With r2SCAN+rVV10, we obtain for polar orthorhombic HfO2 (space group Pca2_1) with 6.25% of the cations replaced by Y and 6.25% by Ta (epitaxially strained to the (001) plane of the polar phase at 0% biaxial strain, in its own lowest-energy orientation, single Hf28Y2Ta2O64 SQS) an effective coordination of Y atoms of 6.8, an average bond length lav of Y of 2.256 Å, an effective coordination of Hf atoms of 6.8, an average bond length lav of Hf of 2.132 Å, an effective coordination of Ta atoms of 6.6 and an average bond length lav of Ta of 2.046 Å.